We ran DFT (PBEsol) on BaCu2Al in R-3m and found that its bulk elastic modulus is 54 GPa.
We ran HSE06 hybrid DFT on Zn₄AuBa₅ in P4/mmm and found that its bulk elastic modulus is 22 GPa.
When Co₂AsO₆ in P3̄1m is calculated with PET-OMat-S (machine-learned potential), the bulk elastic modulus is 207 GPa.
When GaZnTiMg in Pmmm is calculated with vdW-DF-C09, the bulk elastic modulus is 95 GPa.
We ran MACE-MPA-0 (machine-learned potential) on Zr₇HfC₄N in R3m and found that its bulk elastic modulus is 157 GPa.
We ran PET-OMat-S (machine-learned potential) on trimanganese silicide in Pm3̄m (in the Mn₃Ge lattice) and found that its bulk elastic modulus is 207 GPa.
When BiCuAu₂ in P4/mmm is calculated with PET-MAD-S 1.6 (machine-learned potential), the bulk elastic modulus is 109 GPa.
When Cd₆BeS₇ in R3m is calculated with PET-OMat-S (machine-learned potential), the bulk elastic modulus is 55 GPa.
When ordered Ba₀.₂₅Ca₀.₇₅O in Pm3̄m (in the SrCa₃O₄ lattice) is calculated with SevenNet-l3i5 (machine-learned potential), the bulk elastic modulus is 124 GPa.
We ran MACE-MPA-0 (machine-learned potential) on AlWF₆ in Fm3̄m and found that its bulk elastic modulus is 103 GPa.
We ran MACE-MPA-0 (machine-learned potential) on Ga₂Co₄TaSc in P6̄m2 and found that its bulk elastic modulus is 153 GPa.
We ran SevenNet-l3i5 (machine-learned potential) on AlSnMg₆ in P4/mmm and found that its bulk elastic modulus is 42 GPa.